HSE06 run on tungsten digermanide, (101) surface slab, about 12 Å thick, with Si for the outermost Ge finished: WF = 5.1 eV
LDA run on BaIrGe(1 0 0) surface in P4/nmm, no. 129, 6.3 Å film finished: WF = 2.0 eV
r²SCAN+SOC run on LaZn2GaGe in Imm2, (010) surface, 8.6 Å film finished: WF = 3.9 eV
WC run on La4PdZn(1 0 1) surface in P4/mcc, no. 124, 7.0 Å film finished: WF = 2.2 eV